Simulation summary

Task: estimate the PET-OMat-S (machine-learned potential) result for V5Mo2 (R-3m).
Answer: mean atomic volume 14.1 Å3/atom

Q: What does revTPSS give for tetragonal RhTi2 (I4/mmm) (uniaxial strain ε = -2% along [001])?
A: The mean atomic volume is 14.8 Å3/atom.

Task: estimate the r²SCAN result for tetragonal SbNO (P-4).
Answer: mean atomic volume 19.2 Å3/atom

Q: What does PET-OMAD-S (machine-learned potential) give for hexagonal SnRhTi (P63/mmc)?
A: The mean atomic volume is 16.4 Å3/atom.

Task: estimate the DFT-LDA result for trigonal AlInScN3 (P3m1) (uniaxial strain ε = -0.75% along [1-100]).
Answer: mean atomic volume 10.5 Å3/atom

Task: estimate the GGA-PBEsol result for trigonal Sn2TiHfC4 (P3m1).
Answer: mean atomic volume 15.1 Å3/atom

Q: What does PET-OMat-S (machine-learned potential) give for tetragonal AlZn2AgTe4 (I-42m)?
A: The mean atomic volume is 30.5 Å3/atom.

Q: What does HSE03 give for orthorhombic Ru2Mn2YLaP4 (C222)?
A: The mean atomic volume is 15.5 Å3/atom.